First-principles data

| Crystal | Symmetry | Method | Remark | Result |
|---|---|---|---|---|
| pyrochlore terbium tin oxide | - | HSE06 | 4f levels left out | calculated direct band gap 4.54 eV |
| CaCrO3 | Pnma | r²SCAN | - | lowest optical phonon frequency at Γ 81 1/cm |
| AgIn3P2Se2 | P-4m2 | r2SCAN+rVV10 | - | elongation of the Wulff shape 1; equilibrium morphology flatness 2.23; largest {hkl} Wulff area fraction 41 %; mean surface energy of the equilibrium morphology 0.56 J m⁻²; energy of formation for a particle 5 nanometres in size -0.289 eV/atom |
| Fe2Ga3 | P-3m1 | r²SCAN | - | shear modulus μ 61 GPa; E-modulus 153 GPa |